According to PBEsol, rhombohedral HfZr6N7 (space group #166) (at 9 GPa) has a volume of 11.4 Å³/atom.

According to r2SCAN, orthorhombic Co2Pt2Ni3 (space group #65) has a net moment of 1.01 μB/atom.

At the rVV10 level, C12H16ZnN2S8 (space group C2/m) (remark: doubtful) shows a hole mass (harmonic mean over directions) of 1.930 m_e.

At the MS0 level, AgSn2Se3 (space group Immm) (+2% biaxial strain in the (001) plane, other dimensions held) shows a density of states within about 0.2 eV of the Fermi level of 0.364 states/eV per atom.

According to PBEsol, CrCoGe (space group P-62m) has a density of 8.274 g/cm³, a mean distance to the nearest neighbour of 2.372 Å, a lattice constant a of 5.924 Å, a lattice constant c of 3.637 Å and a mean distance from the Cr site to its 11 nearest neighbours of 2.674 Å.

At the PBEsol level, monoclinic Zr2Ti3Ge4 (space group #14) shows a density of states within about 0.4 eV of the Fermi level of 0.612 states/eV per atom.

At the HSE12 level, cubic CuAl2O4 (space group #227) shows a net moment of 0.14 μB/atom.

According to SevenNet-l3i5 (machine-learned potential), cubic Y4NO3 (space group #221) has a shear modulus (Hill average) of 75.84 GPa, a Young's modulus (Hill average) of 200.0 GPa, an elastic constant C11 of 295.6 GPa, an elastic constant C12 of 128.0 GPa, an elastic constant C44 of 70.93 GPa and a Poisson's ratio (Hill average) of 0.319.

According to evGW0@PBEsol, β-acetonitrile (C2H3N) (space group #36) has a calculated smallest direct gap of 11.20 eV.

At the PBEsol level, CrFe2Al (space group F-43m) (remark: doubtful) shows a calculated band gap of 0.00 eV.

At the PBEsol level, tetragonal Ti2CrCoPt2Al2 (space group #115) shows a density of states within about 0.4 eV of the Fermi level of 0.592 states/eV per atom, a spin polarisation near the Fermi level of 11.69 % and a largest spin moment on one atom of 1.076 μB.

According to MACE-MPA-0+D3(BJ) (machine-learned potential), trigonal In5Ga3Se8 (space group #156) has a bulk modulus of 31 GPa.

According to HSE06, tetragonal HfO2 (space group #137) (+1.6% uniaxial strain along [110]) (remark: doubtful) has a hole mass (harmonic mean over directions) of 1.473 m_e.

According to PBEsol, monoclinic YSc4AlN6 (space group #10) has an energy of formation of -1.82 eV/atom.

At the PBEsol level, monoclinic TaNiPt (space group #12) shows a density of states within about 0.4 eV of the Fermi level of 0.500 states/eV per atom.

According to PBEsol, orthorhombic Cd2Mg3S3Se2 (space group #44) has an energy of formation of -1.04 eV/atom.